Calculated properties

compound; system; theory; remark; energy change of reaction from isolated reactants to product, best site found [eV]
clean In2O3(111) slab with the bixbyite structure; ligand transfer O* + SOF2 → O-SOF* + F*, which hands F to a top In atom (originally bonded to 5 O), 1.78 nm² cell; RPBE//r2SCAN+rVV10; "not checked against measurements; a halogen has also taken the site of a surface O"; -0.94